First-principles data

[one-shot HSE06 on r2SCAN+rVV10 orbitals and geometries] t-HfO2 (001) slab in vacuum (P42/nmc, 4 cation layers), hkl in the 3.6 × 3.6 × 5.2 Å cell setting, 2 H2O/25 Å² adsorbed on each face (remark: not checked against measurements): energy of the parent bulk crystal relative to the bulk monoclinic (P21/c) phase = 155.5 meV per cation
[r2SCAN on r2SCAN+rVV10 geometries] free-standing (111) slab of polar orthorhombic (Pca21) Hf0.5Zr0.5O2 with 5 cation layers, P ∥ c, alternating Hf/Zr planes, 1×2 cell, 1 adsorbed F⁻ (+ face) and 1 O → F (− face) per 91 Å² (remark: not checked against measurements): energy of the parent bulk crystal relative to the bulk monoclinic (P21/c) phase = 54.6 meV per cation, vacuum level difference between the polar faces (positive minus negative) = -0.57 eV